Task: estimate the r2SCAN result for Pt₃SeTe₅ (space group P31m).
Answer: volume 25.3 Å³/atom